Compound; Theory; Cell volume per atom [Å3/atom]
CsCl-type cobalt monosilicide; SevenNet-0 (machine-learned potential); 10.8